When CoPd2Si6 (P-3m1) is calculated with DFT-PBEsol, the volume is 14.6 Å³ per atom.
When ordered Sn0.75Ge0.25O2 (Cmmm) is calculated with rigid-ion Morse (force field), the volume is 11.3 Å³ per atom.
We ran r2SCAN+D3(BJ) on Al4N3Sb (P3m1) (remark: doubtful: the cell may not be fully relaxed) and found that its volume is 20.5 Å³ per atom.
When Cd2SSe (P3m1) is calculated with MACE-MPA-0 (machine-learned potential), the volume is 28.2 Å³ per atom.
We ran MACE-MPA-0 (machine-learned potential) on SrPbRu2O6 (I-42m) (-2% (110) biaxial strain) and found that its volume is 12.5 Å³ per atom.
We ran DFT-PBEsol on Fe2W (P6_3/mmc) (remark: doubtful) and found that its volume is 11.8 Å³ per atom.
When NiCu (Pm-3m) is calculated with DFT-PBEsol, the volume is 10.8 Å³ per atom.
When Ti4Si3Ge (P2/m) (+1.6% uniaxial strain along [001]) is calculated with DFT-PBEsol, the volume is 14.7 Å³ per atom.